Calculated properties

the gas-phase reaction CH2CNCCH → CHCNC + CH2 by ωB97M-V//PBE0-D3(BJ) (remark: not checked against measurements) → ΔHr(T = 298 K) 401.7 kJ mol⁻¹
protolysis reaction RhCl3(g) + CH3CH(CH3)OH(g) → Rh(CH3CH(CH3)O)Cl2(g) + HCl(g) by collision-limit rate theory on CCSD(T)//ωB97X-D3(BJ) (remark: the same calculation in ωB97M-V missed its lab check on rates; no saddle was found, and the real rate may be far lower; a ground state's spin is unsure) → common logarithm of an upper bound on the second-order rate coefficient in cm³ molecule⁻¹ s⁻¹ at 100 °C in the infinite-pressure limit -10.3, common logarithm of an upper bound on the second-order rate coefficient in cm³ molecule⁻¹ s⁻¹ at 200 °C in the infinite-pressure limit -10.5, common logarithm of an upper bound on the second-order rate coefficient in cm³ molecule⁻¹ s⁻¹ at 300 °C in the infinite-pressure limit -10.6, common logarithm of an upper bound on the second-order rate coefficient in cm³ molecule⁻¹ s⁻¹ at 400 °C in the infinite-pressure limit -10.7
reactant complex of the gas-phase ligand exchange TaCp(CO)4 + AlCl3 → TaCl(CO)4 + AlCpCl2, calculated as a singlet by r²SCAN-D4//ωB97X-D3(BJ) (remark: not checked against measurements) → enthalpy change from the free reactants at 298 K -76.2 kJ mol⁻¹
β-Si3N4(0001) with 6.0 NH2/nm² and 6.0 NH/nm², band of the scissor of NH2 bonded to Si (3 modes per cell) at the reacting site before the step N-H* + RuCp2 → N-Ru(C5H5)* + CpH, lateral cell size 1.5 nm² by GGA-PBEsol (remark: not checked against measurements) → per-cell infrared absorption intensity for light polarized normal to the surface 88 km/mol
vapor-phase addition of CH3OH to the tungsten complex W((CH3)3CN)2(N(CH3)2)2 to form W((CH3)3CNH)((CH3)3CN)(N(CH3)2)2(CH3O) by transition-state theory with Eckart tunneling on r²SCAN-D4//ωB97X-D3(BJ) (remark: not checked against measurements; may be far slower at low pressure) → log₁₀ of the second-order rate constant (cm³ molecule⁻¹ s⁻¹) in the infinite-pressure limit at 100 °C -18.5, log₁₀ of the second-order rate constant (cm³ molecule⁻¹ s⁻¹) in the infinite-pressure limit at 200 °C -18.0, log₁₀ of the second-order rate constant (cm³ molecule⁻¹ s⁻¹) in the infinite-pressure limit at 300 °C -17.6, log₁₀ of the second-order rate constant (cm³ molecule⁻¹ s⁻¹) in the infinite-pressure limit at 400 °C -17.2
alpha-quartz GeO2 in P3121, interstitial Ti, in the lowest form on its migration path by r²SCAN (remark: not checked against measurements) → lowest eigenvalue of the elastic dipole tensor in charge state +2, with the Fermi level at the VBM (positive for lattice expansion) 1.4 eV, elastic dipole P_mid (intermediate eigenvalue, positive for outward expansion of the crystal), charge +2, EF = VBM 5.0 eV, maximum principal elastic dipole, charge +2, EF − E_VBM = 0 (positive for expansion) 9.0 eV
Si-O bond breaking by H3PO4(aq) in SiO2 modeled as a Si(OSiH3)2Cl-OSiH3 cluster, 3 additional explicit water molecules, 1 M etchant, associative mechanism by PBE0-D3(BJ)/SMD//B3LYP-D4 (remark: this method missed its lab check) → ΔGIM relative to the sum of the isolated reactants (adduct intermediate, T = 25 °C) 38.4 kJ mol⁻¹
peracetic acid (PAA) oxidation of the Si–Si bond of the Si model cluster SiF3–SiH2SiH3 in aqueous solution, with 3 extra water molecules treated explicitly, 1 mol L⁻¹ etchant, oxidation via a multistep mechanism by PBE0-D3(BJ)/SMD//B3LYP-D4 (remark: this method missed its lab check) → overall free-energy barrier ΔG‡ (25 °C, largest climb from the reactants or any earlier minimum) 34.7 kJ mol⁻¹, log₁₀(k_TST/s⁻¹) per bond (25 °C, [etchant] = 1 M) 6.7
gaseous 1,2,4-triazole, C atom (bonded to H and 2 N; C-N 1.32 to 1.34 Å), free molecule by all-electron r²SCAN ΔSCF on r²SCAN+rVV10 geometries → ΔBE(C 1s) vs. gas-phase CH4 (reference C bonded to 4 H) 1.90 eV
4H-SiC in P63mc, B on Si's site next to Be on Si's site, 4H polytype, charge -1, on the Si site with 4 C at 1.89 to 1.90 Å, atom: C with 1 B at 1.61 Å and 2 Si at 1.90 Å, 1.6 Å from the defect by r²SCAN → ground-state Bader charge of C -1.96 e
the reaction Rh(hfac)* + O* → Rh(CF3C(O)CC(CF3)O)* + OH* on Rh(100), hfac: hexafluoroacetylacetonate by rev-vdW-DF2 (remark: the barrier may be too low, as DFT didn't follow the whole path) → transition-state C–H bond length for the bond being broken 1.61 Å, transition-state H–O distance for the bond being formed 1.09 Å, magnitude of the imaginary frequency at the transition state in the rigid-slab approximation 303 cm⁻¹, q_Bader(ads) at the TS -1.53 e, ZPVE correction to the forward barrier height -0.11 eV
bare β-Ga2O3(010), ordered monolayer of the thiol C4H10S (R-SH → RS* + H*, R = butyl, H* on a surface anion), 1.46 molecules per nm², 1 per cell by r²SCAN+rVV10 on rev-vdW-DF2 geometries (remark: this kind of calculation missed its lab check; such changes were mostly too negative) → vacuum level shift ΔE_vac on coating, excluding band bending -1.52 eV